Computed values

* H adatom on Ru(0001) with 2.5 MeCp per nm² preadsorbed, A = 1.59 nm²: rev-vdW-DF2 minimum adsorbate–surface H–Ru distance 1.89 Å
* H adatom on CsCl-type RuSi(110) with a mixed Ru/Si termination and a preadsorbed F coverage of 10.3 nm⁻², A = 0.97 nm²: rev-vdW-DF2 (remark: the surface itself rearranges; the layer rearranges into a lower form than its reference; an adsorbed state may be short-lived; the layer has a lower arrangement that the search missed; the search may have missed a lower arrangement of the layer; may include a further rebuilding of the surface; the layer is metastable) minimum adsorbate–surface H–Ru distance 1.68 Å, minimum adsorbate–surface H–Si distance 1.80 Å